Calculated properties

At the r2SCAN level, Ti3In [I4/mmm] (under uniaxial strain of +1% in the [001] direction) shows a lattice constant a of 4.039 Å, a lattice constant c of 8.858 Å, a density of 5.938 g/cm³, a mean distance to the nearest neighbour of 2.856 Å, a shortest distance from Ti to its first shell of neighbours of 2.856 Å and a longest distance from Ti to its first shell of neighbours of 2.997 Å.